Crystal; Theory; Remark; ΔE_diss(0 K) [eV]
gas-phase dissociation HfCl4(OMe2)⁺ → HfCl3(OMe2) + Cl⁺; ωB97M-V//ωB97X-D3(BJ); not checked against measurements; 8.29